r2SCAN on r2SCAN+rVV10 geometries gives a surface Cu atom (bonded to 9 Cu, and to N of the adsorbate; 0.2 Å above the adsorbate-free surface's top heavy atom) beside intact adsorbed SiMe3(NH2) on clean Cu(111) surface (coverage = 1.14/nm2) a Q_Bader of Cu (ground state) of 0.17 e and a net Bader charge of the core-ionized copper atom, core-hole charge included of 0.67 e.